a mean-field microkinetic model on rev-vdW-DF2 (worse than guessing on published processes) gives thermal ALD Ru on Ru(0001), pulse sequence RuF5 → 1,3-cyclohexadiene (doses: 10 Pa for 2 s then 100 Pa for 10 s, with 5 s purges, chd: 1,3-cyclohexadiene) (remark: this model missed its lab check; no growth of Ru, with solid C favoured; that may be false, as this functional puts deposition too far uphill) a net Ru deposition per ALD cycle at 200 °C of 0.00 atoms/nm². a mean-field microkinetic model on r²SCAN+rVV10//rev-vdW-DF2 (worse than guessing on published processes) gives thermal ALD of RuSi on Ru/Si-terminated CsCl-type RuSi(110) from Ru(Me-amd)2(CO)2, then SiCl4, then H2 (doses: 10 Pa for 2 s then 100 Pa for 10 s then 100 Pa for 10 s, with 5 s purges, Me-amd: N,N'-dimethylacetamidinate) (remark: this model missed its lab check; growth from the precursor alone may be false; the model has no sink for the precursor's carbon, so any that stays limits growth; saturation is unsure, as dense layers rebuild the surface; self-limited growth, off the film's composition, with solid Si3N4 favoured) a net Ru deposition per ALD cycle at 300 °C of 0.29 atoms/nm² and a net Si deposition per ALD cycle at 300 °C of 0.43 atoms/nm².